Calculated properties

Calculations on Pd substituting for Rh in LaRhSi3 (I4mm) (20% Pd) with DFT-LDA yield a density of states within about 0.4 eV of the Fermi energy of 0.339 states/eV per atom.